{"formula": "Ba2ZnCl6", "sg": "P21/c", "xc": "r2SCAN+rVV10", "mh at 15° to the (001) plane normal [m₀]": 2.9, "effective hole mass parallel to b [m₀]": 8.1, "hole effective mass at 15 degrees from the crystallographic a direction [m₀]": 10}